First-principles data

| Formula | Symmetry | Method | Result |
|---|---|---|---|
| KYGeS4 | #4 | r²SCAN+rVV10 and r²SCAN | elastic tensor component C44 9.9 GPa; elastic tensor component C55 15.0 GPa; elastic tensor component C66 17.9 GPa; elastic tensor component C15 -9.5 GPa; elastic tensor component C25 0.0 GPa; elastic tensor component C35 0.6 GPa |
| orthorhombic La2Ti2O7 | #36 | DFT (r2SCAN) | elastic tensor component C11 324 GPa; elastic tensor component C12 95.8 GPa; elastic tensor component C13 155 GPa; elastic tensor component C22 218 GPa; elastic tensor component C23 60.9 GPa; elastic tensor component C33 192 GPa |
| AgAuAl2Te4 | I-42m | r²SCAN+rVV10 and r²SCAN | elastic tensor component C11 68.0 GPa; elastic tensor component C12 48.5 GPa; elastic tensor component C13 47.1 GPa; elastic tensor component C33 71.7 GPa; elastic tensor component C44 20.5 GPa; elastic tensor component C66 25.4 GPa |
| Al4GeS7 | #31 | DFT (r2SCAN) | elastic tensor component C11 52.8 GPa; elastic tensor component C12 19.0 GPa; elastic tensor component C13 7.4 GPa; elastic tensor component C22 56.4 GPa; elastic tensor component C23 8.1 GPa; elastic tensor component C33 55.6 GPa |
| MnTiVSe2S2 | #8 | r²SCAN and PBEsol+U | elastic tensor component C44 38.9 GPa; elastic tensor component C55 33.2 GPa; elastic tensor component C66 43.2 GPa; elastic tensor component C15 -2.8 GPa; elastic tensor component C25 -2.1 GPa; elastic tensor component C35 -9.2 GPa |
| Yb4OCl6 | #186 | DFT (r2SCAN) | elastic tensor component C11 72.6 GPa; elastic tensor component C12 38.7 GPa; elastic tensor component C13 30.7 GPa; elastic tensor component C33 76.1 GPa; elastic tensor component C44 15.1 GPa |
| AgCd2GaSe2S2 | #8 | r²SCAN+rVV10 and r²SCAN | elastic tensor component C44 16.3 GPa; elastic tensor component C55 17.6 GPa; elastic tensor component C66 11.5 GPa; elastic tensor component C15 9.9 GPa; elastic tensor component C25 -2.8 GPa; elastic tensor component C35 -1.9 GPa |
| CaSn3S4 | #6 | r²SCAN+rVV10 and r²SCAN | elastic tensor component C44 10.5 GPa; elastic tensor component C55 11.2 GPa; elastic tensor component C66 49.9 GPa; elastic tensor component C15 -1.0 GPa; elastic tensor component C25 1.8 GPa; elastic tensor component C35 5.5 GPa |
| Ca3Sn2O7 | #36 | DFT (r2SCAN) | elastic tensor component C11 241 GPa; elastic tensor component C12 103 GPa; elastic tensor component C13 106 GPa; elastic tensor component C22 218 GPa; elastic tensor component C23 105 GPa; elastic tensor component C33 242 GPa |
| MgP2 | #33 | DFT (r2SCAN) | elastic tensor component C44 37.2 GPa; elastic tensor component C55 25.9 GPa; elastic tensor component C66 23.2 GPa |
| La6MnSn2S14 | P3 | r²SCAN and PBEsol+U | elastic tensor component C15 1.3 GPa |
| In2S3 | #9 | r²SCAN+rVV10 and r²SCAN | elastic tensor component C11 51.3 GPa; elastic tensor component C12 19.9 GPa; elastic tensor component C13 16.6 GPa; elastic tensor component C22 47.8 GPa; elastic tensor component C23 10.5 GPa; elastic tensor component C33 71.1 GPa |
| Ca2ZnZrS5 | #36 | DFT (r2SCAN) | elastic tensor component C44 23.3 GPa; elastic tensor component C55 31.7 GPa; elastic tensor component C66 32.3 GPa |
| Na6ZnS4 | #186 | DFT (r2SCAN) | elastic tensor component C11 59.4 GPa; elastic tensor component C12 29.6 GPa; elastic tensor component C13 20.3 GPa; elastic tensor component C33 53.0 GPa; elastic tensor component C44 16.2 GPa |
| MgZn3Te4 | #121 | r²SCAN+rVV10 and r²SCAN | elastic tensor component C11 66.1 GPa; elastic tensor component C12 39.5 GPa; elastic tensor component C13 39.7 GPa; elastic tensor component C33 65.9 GPa; elastic tensor component C44 28.2 GPa; elastic tensor component C66 28.2 GPa |
| BiAlO3 | #26 | DFT (r2SCAN) | elastic tensor component C44 33.7 GPa; elastic tensor component C55 90.7 GPa; elastic tensor component C66 126 GPa |
| Mg2FeRuO6 | #146 | r²SCAN+U and HSE06 | elastic tensor component C15 5.3 GPa |
| P2TeS6 | #146 | r²SCAN+rVV10 and r²SCAN | elastic tensor component C15 -4.8 GPa |
| Ta3Sb(PO4)6 | #146 | DFT (r2SCAN) | elastic tensor component C11 100 GPa; elastic tensor component C12 38.0 GPa; elastic tensor component C13 40.2 GPa; elastic tensor component C33 70.2 GPa; elastic tensor component C44 47.2 GPa; elastic tensor component C14 -16.7 GPa |
| CsIn3 | #119 | DFT (r2SCAN) | elastic tensor component C11 55.0 GPa; elastic tensor component C12 7.2 GPa; elastic tensor component C13 12.1 GPa; elastic tensor component C33 56.9 GPa; elastic tensor component C44 15.9 GPa; elastic tensor component C66 8.0 GPa |
| Zn2VN3 | #36 | DFT (r2SCAN) | elastic tensor component C11 269 GPa; elastic tensor component C12 119 GPa; elastic tensor component C13 115 GPa; elastic tensor component C22 265 GPa; elastic tensor component C23 128 GPa; elastic tensor component C33 285 GPa |
| GdTa7O19 | P-6c2 | r²SCAN and HSE06 | elastic tensor component C11 273 GPa; elastic tensor component C12 238 GPa; elastic tensor component C13 101 GPa; elastic tensor component C33 401 GPa; elastic tensor component C44 78.5 GPa |
| RbCu2VS4 | Ama2 | DFT (r2SCAN) | elastic tensor component C11 43.1 GPa; elastic tensor component C12 12.3 GPa; elastic tensor component C13 11.9 GPa; elastic tensor component C22 33.5 GPa; elastic tensor component C23 15.3 GPa; elastic tensor component C33 90.4 GPa |
| LaTiTaO6 | Pna21 | DFT (r2SCAN) | elastic tensor component C11 256 GPa; elastic tensor component C12 141 GPa; elastic tensor component C13 85.1 GPa; elastic tensor component C22 291 GPa; elastic tensor component C23 128 GPa; elastic tensor component C33 369 GPa |
| NbO2F | Cc | DFT (r2SCAN) | elastic tensor component C46 -23.3 GPa |
| As2S5 | Fdd2 | r²SCAN+rVV10 and r²SCAN | elastic tensor component C11 15.6 GPa; elastic tensor component C12 3.0 GPa; elastic tensor component C13 5.9 GPa; elastic tensor component C22 56.7 GPa; elastic tensor component C23 3.5 GPa; elastic tensor component C33 13.9 GPa |
| CrAsS | P213 | r²SCAN and HSE06 | elastic tensor component C11 210 GPa; elastic tensor component C12 42.4 GPa; elastic tensor component C44 57.8 GPa |
| RbSbB2O6 | #9 | DFT (r2SCAN) | elastic tensor component C46 30.9 GPa |
| AlPO4 | #4 | DFT (r2SCAN) | elastic tensor component C11 49.8 GPa; elastic tensor component C12 -18.7 GPa; elastic tensor component C13 -1.9 GPa; elastic tensor component C22 53.6 GPa; elastic tensor component C23 21.1 GPa; elastic tensor component C33 59.4 GPa |
| MnTiVSe4 | Cm | r²SCAN+U and PBEsol+U | elastic tensor component C44 37.4 GPa; elastic tensor component C55 34.4 GPa; elastic tensor component C66 21.8 GPa; elastic tensor component C15 -2.2 GPa; elastic tensor component C25 3.8 GPa; elastic tensor component C35 -1.8 GPa |
| Cd3SeS2 | #43 | r²SCAN+rVV10 and r²SCAN | elastic tensor component C44 23.5 GPa; elastic tensor component C55 23.5 GPa; elastic tensor component C66 8.3 GPa |
| gamma-Bi2MoO6 | - | DFT (r2SCAN) | elastic tensor component C44 55.5 GPa; elastic tensor component C55 34.0 GPa; elastic tensor component C66 67.3 GPa |